* shorted FeCAP made of (001)-oriented Pca21 ZrO₂ and W(110) electrodes, 8 cation planes thick, bcc W strained to fit the film, abrupt single-domain model, polarization counted from cubic fluorite, with 1/2 N added for each outermost cation at its top interface, at the top electrode: PBEsol with a finer k-mesh on r2SCAN+rVV10 geometries (remark: the same calculation in r2SCAN+rVV10 missed its lab check; includes any change in the interface's bonding) electron barrier change ΔΦ_n upon polarization switching (away from the electrode minus toward it) -0.01 eV
* short-circuited MoN(0001)/Hf₀.₅Zr₀.₅O₂(001)/MoN(0001) capacitor with a polar Pca2_1 film and Mo-terminated electrodes, 8 cation layers thick, ordered alloy, NiAs-type MoN strained to match the film, abrupt interfaces, single domain, polarization relative to cubic fluorite: PBEsol with a finer k-mesh on r2SCAN+rVV10 geometries (remark: the same calculation in r2SCAN+rVV10 missed its lab check; the electrode is strained by up to 8.1%; includes any change in the interface's bonding) electron barrier change ΔΦ_n upon polarization switching (away from the electrode minus toward it) -0.89 eV
* (001)-oriented polar orthorhombic Hf₀.₅Zr₀.₅O₂ film (space group Pca2_1) between two short-circuited RhAl(110) electrodes, 8 cation layers thick, ordered alloy, CsCl-type RhAl strained to match the film, abrupt interfaces, single domain, polarization relative to cubic fluorite: PBEsol on r2SCAN+rVV10 geometries (remark: the same calculation in r2SCAN+rVV10 missed its lab check; includes any change in the interface's bonding) electron barrier change ΔΦ_n upon polarization switching (away from the electrode minus toward it) -0.66 eV
* shorted FeCAP made of (001)-oriented Pca21 Hf₀.₅Zr₀.₅O₂ and W(110) electrodes, 8 cation planes thick, ordered alloy, bcc W strained to fit the film, abrupt single-domain model, polarization counted from cubic fluorite, with 1/2 O removed and 1/2 F added for each outermost cation at its top interface, at the bottom electrode: PBEsol with a finer k-mesh on r2SCAN+rVV10 geometries (remark: the same calculation in r2SCAN+rVV10 missed its lab check; includes any change in the interface's bonding) electron barrier change ΔΦ_n upon polarization switching (away from the electrode minus toward it) -0.43 eV
* shorted FeCAP made of (001)-oriented Pca21 Hf₀.₅Zr₀.₅O₂ and Mo(110) electrodes, 8 cation planes thick, ordered alloy, bcc Mo strained to fit the film, abrupt single-domain model, polarization counted from cubic fluorite, with Sr in place of all the outermost cations and 1 O removed for each outermost cation at its top interface, at the bottom electrode: RPBE on r2SCAN+rVV10 geometries (remark: the same calculation in r2SCAN+rVV10 missed its lab check; includes any change in the interface's bonding) electron barrier change ΔΦ_n upon polarization switching (away from the electrode minus toward it) 0.39 eV
* shorted FeCAP made of (111)-oriented Pca21 ZrO₂ and Ru(0001) electrodes, 6 cation planes thick, hcp Ru strained to fit the film, abrupt single-domain model, polarization counted from cubic fluorite, with 1 O added for each outermost cation at its top interface, at the bottom electrode: TASK on r2SCAN+rVV10 geometries (remark: the same calculation in r2SCAN+rVV10 missed its lab check; includes any change in the interface's bonding) electron barrier change ΔΦ_n upon polarization switching (away from the electrode minus toward it) -0.32 eV
* shorted FeCAP made of (001)-oriented Pca21 Hf₀.₅Zr₀.₅O₂ and Ta(110) electrodes, t_FE = 8 cation layers, cation-ordered, Ta (bcc) strained to the FE, abrupt interfaces, single domain, P referenced to Fm-3m fluorite: r2SCAN+rVV10 (remark: this method missed its lab check; includes any change in the interface's bonding) electron barrier change ΔΦ_n upon polarization switching (away from the electrode minus toward it) -0.59 eV, effective screening length -0.043 Å
* short-circuited ZrB₂(0001)/Ga₀.₆₇Sc₀.₃₃N(0001)/ZrB₂(0001) capacitor with a wurtzite film and B-terminated electrodes, 8-cation-layer monodomain film, minority cations ordered in zigzag chains, sharp interfaces, AlB₂-structure ZrB₂ electrodes strained to the film lattice: r2SCAN+rVV10 (remark: this method missed its lab check; includes any change in the interface's bonding) electron barrier change ΔΦ_n upon polarization switching (away from the electrode minus toward it) -0.99 eV, effective screening length -0.036 Å